DFT results

| Crystal | Symmetry | System | Functional | Remark | Result | measured |
|---|---|---|---|---|---|---|
| Ni8Sb | I4/mmm | (001) surface, 3.6 Å film | PBEsol+DMFT | - | largest lasting moment of a d shell in the paramagnet 0.505 μB; largest instantaneous moment of a d shell 1.026 μB; mass enhancement of the quasiparticles 3.309 | - |
| Ti4WIn3 | P4/mmm | - | GGA-PBEsol | - | density of states within about 0.4 eV of the Fermi level 0.771 states/eV per atom | - |
| Hf4C2SbTe | P-6m2 | point defect Si_{C}, 1 in 8 | r²SCAN | - | lattice constant a 3.530 Å; lattice constant c 13.33 Å; mean distance from the doped site to its 6 nearest neighbours 2.521 Å; change in volume per atom 2.990 % | - |
| MnRh3Ga2 | P-3m1 | neutral point defect Mn_{Rh} (next to 6 Ga and 2 Mn), 36-atom cell | GGA-PBEsol | - | density of states within about 0.4 eV of the Fermi level 0.415 states/eV per atom; spin polarisation near the Fermi level 12.14 %; net spin moment of the cell 29.42 μB; largest spin moment on one atom 3.637 μB | - |
| Ga3Al5N7P | P3m1 | neutral point defect Al_{Ga} (site 1 of 3), 48-atom cell, from the pure elements | r2SCAN+D3(BJ) | - | defect formation energy -1.90 eV | - |
| Nb2AlSb3 | P-4m2 | neutral Sb interstitial, 24-atom cell, from the pure elements | BLYP | doubtful: it includes the strain energy of another functional's geometry | defect formation energy 7.78 eV | - |
| HfZrTa2Nb2 | Cm | - | RPA@r2SCAN | - | energy of mixing from HfTaNb and ZrTaNb in the P3m1 structure -1.769 meV/atom | - |
| BaMg5Ga2 | Immm | (100) surface, 11.2 Å film | HSE | - | density of states within about 0.2 eV of the Fermi level 0.403 states/eV per atom | - |
| Heusler GdPd2In | - | point defect Hf_{Gd}, 1 in 8 | r²SCAN | - | density of states within about 0.4 eV of the Fermi level 0.535 states/eV per atom; spin polarisation near the Fermi level 1.45 %; net spin moment of the cell 50.96 μB; largest spin moment on one atom 7.115 μB | - |
| Ru6Pt | C2/m | (100) surface, 8.8 Å film | r²SCAN | - | density of states within about 0.2 eV of the Fermi level 1.230 states/eV per atom | - |
| 3C-SiC | F-43m | O substituting for C, 1 in 27 | AM05 | - | calculated widest gap near the Fermi level 1.183 eV; calculated gap between filled and empty levels 0.282 eV | undoped SiC (3C, F-43m): band gap 2.39 eV |
| Sc3SnO | P4/mbm | - | r²SCAN | - | volume 17.7 Å³/atom | - |
| KCuS | Pnma | point defect I_{S}, 1 in 8 | r2SCAN+D3(BJ)-ATM | - | net spin moment of the cell 1 μB; largest spin moment on one atom 0.086 μB | - |
| Nb6Cr7 | R-3m | - | r²SCAN | - | energy of formation 0.16 eV/atom | - |
| HfSn2S3Se3 | P3m1 | - | r2SCAN+D3(BJ) | - | lattice constant a 3.723 Å; lattice constant c 18.24 Å | - |
| Na3CaTa4N8 | R-3m | - | BEEF-vdW | doubtful: it includes the strain energy of another functional's geometry | energy of formation -0.97 eV/atom | - |